DFT results

Crystal	Symmetry	Case	Functional	Cell volume per atom [Å³ per atom]
Pr3SbTe2	Immm	-	r2SCAN+rVV10	32.8
LuWO4	P-1	spin polarization neglected	r2SCAN+U	12.4
AgMgGaSe3	C222	-	r2SCAN+rVV10	25.0
Y2NiGe	P21/m	-	r²SCAN	21.7
CdInSbTe	Pmn21	-	r2SCAN+rVV10	34.7
Ba5Pa3O12	P21/c	-	r²SCAN	18.1
Rb2PdF5	P4/mmm	-	r²SCAN	19.5
La3Ag11	Immm	-	r2SCAN+rVV10	21.7